Simulation summary

Crystal, Case, Method, Remark, Result
germanium-I, "Au_Ge, total magnetic moment 0 μB for q = -1 and 1 μB for q = -2", HSE06, "the spin is unsure; such barriers missed their lab check, and real ones can be far lower", "Eb,n (classical, CC diagram, q = -1 before capture) 0.01 eV; electron capture barrier from Marcus theory (initial charge state -1) 0.01 eV; Marcus barrier for hole capture in charge state -2 0.89 eV"
oxygen segregated at the Ru(0001)∥Ta-terminated WC-type TaN(0001) coincidence interface, "most stable site, solute coverage 1 atom per 1.01 nm², 16:13 coincidence cell, 13.9° rotation, TaN strained 2.2% and 2.2%", r2SCAN, "an idealized interface, with no sites tried inside the TaN", distance from the O solute to the nearest Ta atom 2.05 angstrom; distance from the O solute to the nearest Ru atom 2.42 angstrom; distance from the O solute to the nearest N atom 2.72 angstrom; Bader charge of the oxygen solute -1.25 e; O solute Voronoi volume 11.0 Å3